First-principles data

crystal  symmetry  case  functional  remark  result
AuYSe2  P3m1  -  DFT-r2SCAN  -  volume 27.4 Å³ per atom
Cd3HgZn4Se8  R3m  -  DFT-PBE  -  volume 26.7 Å³ per atom
In2NP  R3m  neutral P-on-In antisite (next to 1 N), 28-atom cell  DFT-r2SCAN  doubtful: the average over energy may be far from the value at the Fermi level itself, and can even change the other way  density of states within about 0.4 eV of the Fermi energy 0.116 states/eV per atom
AlPO4  I-4  gallium atom occupying an aluminum lattice site, 1 out of 5  DFT-PBEsol  -  substitutional energy 3.09 eV
Heusler LuAu2In  -  (110) surface, 7.4 Å thick layer  DFT-PBE  -  γ_surf 0.87 J m⁻²
Sn8Sb4BrCl3  R-3m  -  MACE-MPA-0 (machine-learned potential)  -  volume 31.0 Å³ per atom
Al3As2Sb  I-4m2  -  PBEsol+D3(BJ)  -  calculated energy gap 1.10 eV
Sr4Bi3  I-43d  neutral strontium antisite on the bismuth site, supercell of 28 atoms, under bismuth-rich conditions  PET-OMat-S (machine-learned potential)  -  E_f 2.73 eV